DFT results

At the r2SCAN level, PmAlO3 in R-3c shows a shear modulus of 129 GPa and a Young's modulus of 320 GPa.